Simulation summary

At the DFT-r2SCAN level, a nitrogen-for-carbon substitution (N_C) (4-fold site) in PbSi4C5 (I-4) (doped with 20% nitrogen) shows a unit-cell parameter a of 7.123 Å, a lattice parameter c of 4.514 Å, a ⟨d⟩ from the doped site to its 4 NNs of 1.949 Å and a volume change per atom of -0.890 %.
At the DFT-PBEsol level, a Hf2GeSi3(100) slab (C2) (d_slab = 6.6 Å) shows a calculated VBM–CBM gap of 0.00 eV.
At the SevenNet-0 (machine-learned potential) level, a 2H-SiGe(11-20) slab (9.9 Å thick hydrogen-passivated film) shows an E_surf with the bulk solid and H2 molecules as reference states of 0.139 J m⁻².
According to r2SCAN+D3(BJ), Bi3SbSe3Te3 (P1) has a unit-cell parameter a of 4.244 Å, a lattice constant b of 7.355 Å and a lattice parameter c of 10.41 Å.